Calculated properties

Calculations on the (111) surface of Cu7Al (Fm-3m) with PET-MAD, on structures that it relaxed and DFT didn't (remark: on the Cu side of (111), nearest to Cu) yield a barrier to splitting adsorbed H2S by a learned potential, which relaxed the structures of 0.18 eV, a transition-state energy for splitting H2S by a learned potential, which relaxed the structures of -0.32 eV and an energy of H2S's fragments side by side by a learned potential, which relaxed the structures of -1.34 eV.
With PET-MAD, on structures that it relaxed and DFT didn't, we obtain for the Pt3 Sc2 Si5 (101) surface (Ibam) (remark: on (101), S next to Sc, H to Pt and Sc) a barrier to splitting adsorbed H2S by a learned potential, which relaxed the structures of 0.16 eV and a transition-state energy for splitting H2S by a learned potential, which relaxed the structures of -0.61 eV.
With PET-MAD, on structures that it relaxed and DFT didn't, we obtain for the (100) surface of V11Ge8 (Pnma) (remark: on (100), next to V) a barrier to splitting adsorbed H2S by a learned potential, which relaxed the structures of 0.07 eV, a transition-state energy for splitting H2S by a learned potential, which relaxed the structures of -1.08 eV and an energy of H2S's fragments side by side by a learned potential, which relaxed the structures of -2.52 eV.